Simulation summary

Q: What does r2SCAN meta-GGA give for MoPd₃Pt₁₂ (space group P4/mmm)?
A: The ρ × λ (worst axis) is 17.7 ×10⁻¹⁶ Ω m² and the spin polarization of the current is -1 %.

Task: estimate the r2SCAN meta-GGA result for YAlSi (space group P6̄m2).
Answer: ρ × λ (worst axis) 61.7 ×10⁻¹⁶ Ω m²